Formula	Space group	Case	Method	Remark	Result
Ga2Se5	C2/m	-	r²SCAN+rVV10	-	ΔE_hull 33 meV atom⁻¹; atomization energy per atom 3.26 eV atom⁻¹; density ρ 5.10 g/cm3
Cu2InAlSe3S	P1	(01-1) surface, ending in Se over In, from the bulk band edges	HSE06	-	EA 4.26 eV
quartz-type germanium dioxide	-	(Hf_Ge + V_Ge) complex	HSE06	Hf_Ge–v_Ge(-4) may not be converged	total spin moment for q = -4 0 μB
ThCr2Si2-type SrCo2P2	I4/mmm	(103) surface, ending in Co over P	r²SCAN	-	sphere-integrated magnetisation of the outermost cobalt atoms 1.12 μB
Sc4GeS3	I4/mmm	(001)-oriented surface, top layer Sc2GeS, then Sc2S2 and, on the other side, top layer Sc2S2, then Sc2GeS	r²SCAN	-	average surface energy 0.73 J/m²; azimuthally averaged mean surface stress (tensile > 0) 1.8 N/m
Sr2MoO4	Pbca	(100) surface, ending in half a plane of O over Sr2MoO2, from the bulk band edges	r²SCAN+U	-	EA 2.60 eV
hexagonal lanthanum oxide	-	(H_i + O_i) complex	r²SCAN	the host may rearrange around H_i–O_i(-3); H_i–O_i(-3) may not be converged	binding energy of the complex for H_i[-] + O_i[2-] ⇌ (H_i-O_i)[3-] (positive if bound) 0.12 eV
CaBi2RhO6	P21/c	(10-1)-oriented surface, top layer 2 O, then O	r²SCAN	-	direction-averaged surface stress (tensile positive) 0.7 N/m